Computed values

compound, case, theory, remark, total energy with respect to the polar structure [meV per 4-atom cell]
single-layer GeS with the SnS-type structure, "at +2% strain along the armchair axis with the other axis held, in a form with the polar displacement turned along the zigzag axis, on the polar form's lattice", r2SCAN+rVV10, not checked against measurements, 955.44